First-principles data

formula & space group & method & atomic volume [A^3/atom] \\
\hline
MgSnN$_2$ & No. 156 & PET-MAD-S 1.6 (machine-learned potential) & 14.1 \\